When SrNiIrB$_{2}$ (I-4m2) is calculated with r²SCAN, the σ$_{abs}$/V for a small spherical nanoparticle in water at λ = 400–700 nm is 20 μm²/μm³ and the σ$_{abs}$/V for a small spherical nanoparticle in water at λ = 700–1350 nm is 8.6 μm²/μm³.
When CaNbVIr$_{2}$ (I-4m2) is calculated with r²SCAN, the σ$_{abs}$/V for a small spherical nanoparticle in water at λ = 400–700 nm is 14 μm²/μm³ and the σ$_{abs}$/V for a small spherical nanoparticle in water at λ = 700–1350 nm is 6.6 μm²/μm³.